Computed values

Task: estimate the PBEsol ΔSCF on r²SCAN+rVV10 geometries result for a C atom (bonded to 2 H and 2 C; C-C 1.52 Å) of intact adsorbed BuSH on Mo(110)-(2×1) with 0.5 ML of O in threefold hollow sites (coverage 0.89 per nm²) (remark: its lab check passed, but had no case like this; at best metastable, as a reacted form is lower; the hole is probably overscreened in this small cell).
Answer: carbon 1s electron binding energy below the Fermi level after calibration against a single experimental peak 284.94 eV

Task: estimate the RPBE ΔSCF on r²SCAN+rVV10 geometries result for a C atom (bonded to 3 H and C; one of 3 alike) of intact adsorbed NEt3 on 0.25 ML O(hcp)/Ru(0001)-(2×2) (coverage 0.99 per nm²) (remark: its lab check passed, but had no case like this; the hole is probably overscreened in this small cell).
Answer: carbon 1s electron binding energy below the Fermi level after calibration against a single experimental peak 285.11 eV

Q: What does HSE06 ΔSCF on r²SCAN+rVV10 geometries give for a C atom (in a molecule with no bond to the surface; bonded to 2 H, C and Si) of intact adsorbed Si(nPr)(OMe)3 on amorphous SiO2 with 4.1 OH per nm² (coverage 0.69 per nm²) (remark: its lab check passed, but had no case like this; one small patch, and a learned potential made the glass; the surface is metastable, as it has a lower form)?
A: The C 1s XPS binding energy referred to the vacuum level of the surface before adsorption and calibrated to a single measured peak is 289.57 eV.

Task: estimate the HSE06 ΔSCF on r²SCAN+rVV10 geometries result for a C atom (in CH3; bonded to 3 H, and to Si of the surface) of reacted BMe3 (split into C2H6B (on Si) and CH3 (on Si)) on adsorbate-free Si(100) with buckled Si-Si dimers in a p(2×2) arrangement (coverage 0.85 per nm²) (remark: its lab check passed, but had no case like this; other products may be lower).
Answer: C 1s XPS binding energy referred to the vacuum level of the surface before adsorption and calibrated to a single measured peak 288.88 eV

Task: estimate the PBEsol ΔSCF on r²SCAN+rVV10 geometries result for a C atom (bonded to 3 F and C) of intact adsorbed CF3COOH on bare Cu(111) (coverage 1.14 per nm²) (remark: its lab check passed, but had no case like this; a charge-transfer final state, so the main line may lie higher).
Answer: carbon 1s electron binding energy below the Fermi level after calibration against a single experimental peak 292.14 eV

Q: What does HSE06 ΔSCF on r²SCAN+rVV10 geometries give for a C atom (bonded to 2 O and C) of intact adsorbed acetic acid on p(2×2) asymmetric-dimer phase of clean Si0.5Ge0.5(100) (coverage 0.82 per nm²) (remark: one random arrangement of the alloy; less sure, as electrons probably drifted into a level that the hole pulls down)?
A: The C 1s XPS binding energy referred to the vacuum level of the surface before adsorption and calibrated to a single measured peak is 293.89 eV.

Q: What does r²SCAN ΔSCF on r²SCAN+rVV10 geometries give for a C atom (bonded to 3 H and O) of intact adsorbed MeOH on pristine am-InGaZnO4 surface (coverage 0.86 per nm²) (remark: its lab check passed, but had no case like this; one small patch, and a learned potential made the glass)?
A: The C 1s XPS binding energy referred to the vacuum level of the surface before adsorption and calibrated to a single measured peak is 292.70 eV.

Q: What does r²SCAN ΔSCF on r²SCAN+rVV10 geometries give for a C atom (in C13H17HfO; bonded to 3 C) of the adsorbed product of the step O-H* + Hf(MeCp)2Me(OMe) → O-Hf(MeCp)2(OMe)* + CH4 on hydroxylated (0001) surface of α-Al2O3 with a bridging OH density of 15.3 nm⁻² (coverage 0.73 per nm²) (remark: its lab check passed, but had no case like this; the product may have lower forms)?
A: The C 1s XPS binding energy referred to the vacuum level of the surface before adsorption and calibrated to a single measured peak is 287.28 eV.

Task: estimate the HSE06 ΔSCF on r²SCAN+rVV10 geometries result for a C atom (in C5MoO5; bonded to O and Mo; C-O 1.14 Å, C-Mo 2.08 Å; one of 4 alike) of the adsorbed product of the step Mo(CO)6 → Mo(CO)5* + CO on surface-hydroxylated m-HfO2(-111) (2.3 OH_t and 2.3 OH_br per nm²) (coverage 0.76 per nm²) (remark: its lab check passed, but had no case like this; the product may have lower forms).
Answer: C 1s XPS binding energy referred to the vacuum level of the surface before adsorption and calibrated to a single measured peak 292.61 eV

Q: What does r²SCAN ΔSCF on r²SCAN+rVV10 geometries give for a C atom (in C5HF6O2; bonded to O and 2 C) of reacted hexafluoroacetylacetone (enol) (split into C5HF6O2 (on Ga and O) and H (on O)) on clean β-Ga2O3(010) surface (coverage 0.73 per nm²) (remark: its lab check passed, but had no case like this; the surface is metastable, as it has a lower form; other products may be lower; less sure, as electrons probably drifted into a level that the hole pulls down)?
A: The C 1s XPS binding energy referred to the vacuum level of the surface before adsorption and calibrated to a single measured peak is 293.44 eV.

Task: estimate the PBEsol ΔSCF on r²SCAN+rVV10 geometries result for a C atom (bonded to 2 H, C and Al) of intact adsorbed AlEt3 on bare (111)-oriented iridium surface (coverage 0.98 per nm²) (remark: its lab check passed, but had no case like this; partly dissociated, with a bond stretched by over 18%).
Answer: carbon 1s electron binding energy below the Fermi level after calibration against a single experimental peak 283.44 eV

Q: What does PBEsol ΔSCF on r²SCAN+rVV10 geometries give for a C atom (bonded to 3 H and C; one of 2 alike) of intact adsorbed ZnEt2 on bare C54-TiSi2(001) (coverage 0.64 per nm²) (remark: its lab check passed, but had no case like this; the thin slab distorts; the surface is metastable, as it has a lower form)?
A: The carbon 1s electron binding energy below the Fermi level after calibration against a single experimental peak is 284.93 eV.

Task: estimate the PBEsol ΔSCF on r²SCAN+rVV10 geometries result for a C atom (bonded to 3 H and C; one of 4 alike) of gaseous tetraethoxysilane (Si(OEt)4) (isolated molecule).
Answer: C 1s BE (vs. E_vac, one-point calibration to experiment) 290.44 eV and C 1s binding energy shift relative to C bonded to 4 H in gas-phase CH4 -0.40 eV

Task: estimate the r²SCAN ΔSCF on r²SCAN+rVV10 geometries result for a C atom (bonded to N and 3 C; C-N 1.49 Å, C-C 1.53 Å) of intact adsorbed SiH2(NHtBu)2 on (111)-oriented CoSi2 with a bare surface ending in the atomic planes Si, Co, Si (coverage 0.91 per nm²) (remark: its lab check passed, but had no case like this; at best metastable, as a reacted form is lower; the hole is probably overscreened in this small cell).
Answer: carbon 1s electron binding energy below the Fermi level after calibration against a single experimental peak 286.25 eV

Q: What does PBEsol ΔSCF on r²SCAN+rVV10 geometries give for a C atom (in C3H9Si; bonded to 3 H and Si; one of 3 alike) of reacted SiMe3Cl (split into C3H9Si (on O) and Cl (on Zr)) on bare (-111) surface of monoclinic ZrO2 (coverage 0.75 per nm²) (remark: its lab check passed, but had no case like this; other products may be lower)?
A: The C 1s XPS binding energy referred to the vacuum level of the surface before adsorption and calibrated to a single measured peak is 289.39 eV.

Q: What does r²SCAN ΔSCF on r²SCAN+rVV10 geometries give for a C atom (in CH3In; bonded to 3 H and In) of reacted InMe3 (split into CH3In (on Ga and N), CH3 (on N) and CH3 (on Ga)) on clean (10-10) surface of GaN (coverage 1.01 per nm²) (remark: its lab check passed, but had no case like this; other products may be lower)?
A: The C 1s XPS binding energy referred to the vacuum level of the surface before adsorption and calibrated to a single measured peak is 288.94 eV.